{"formula": "bare Si(100), with buckled dimers (p(2×2))", "case": "band of the N-C stretch of CH3 bonded to N (mixed with the rock of CH3 bonded to C; the lower in wavenumber of 2 such; 2 modes per cell) at the reacting site after the step Hf(NEtMe)4 → Hf(NEtMe)3* + NEtMe*, 1.2 nm² cell", "xc": "r²SCAN+rVV10", "remark": "the product may have lower forms", "minimum harmonic wavenumber among the band's modes [cm^-1]": 976, "highest harmonic frequency in the band [cm^-1]": 986, "harmonic frequency ω seen with the IR field perpendicular to the surface plane [cm^-1]": 986, "harmonic frequency ω as probed by a surface-parallel IR field [cm^-1]": 981}
{"formula": "two-atom system of uncharged Cd and Tl in free space", "case": "lowest electronic state found, unrestricted calculation", "xc": "scalar-relativistic r²SCAN", "net number of unpaired electrons at 2.6 Å": 1, "net number of unpaired electrons at 2.8 Å": 1}
{"formula": "4H-carborundum", "case": "defect pair of a Sc-for-Si substitution and the C self-interstitial, 4H host, defect with charge +1 and Cs point-group symmetry", "xc": "HSE06 at r²SCAN's lattice", "d(C–C) at the defect [Å]": 1.254}
{"formula": "the gas-phase dissociative electron attachment e⁻ + CHF2CHF2 → CHF2CF2⁻ + H", "case": "parent molecule: 1,1,2,2-tetrafluoroethane", "xc": "B2GP-PLYP-D3(BJ)//ωB97X-D3(BJ)", "remark": "not checked against measurements", "0 K thermochemical threshold energy [eV]": 2.78}